DFT results

Calculations on an O atom (bonded to 2 In and 1 Zn; 3.54 Å from the defect) at interstitial H (charge +1; as a hydroxyl; nearest metals In at 2.6 Å, In at 2.6 Å, Ga at 2.8 Å, Zn at 3.1 Å and In at 3.1 Å) in amorphous InGaZnO4 of low density (5.53 g/cm³) with DFT-r2SCAN (remark: such values missed their lab check; a learned potential made the glass; includes a lasting rearrangement of the glass) yield a ¹⁷O quadrupolar coupling constant C_Q of 5.44 MHz and an electric field gradient asymmetry parameter of 0.21.